Simulation summary

tetragonal CsGeIBr2 [P4/mmm, No. 123]
functional: r²SCAN+rVV10
atomic volume: 35.6 A^3/atom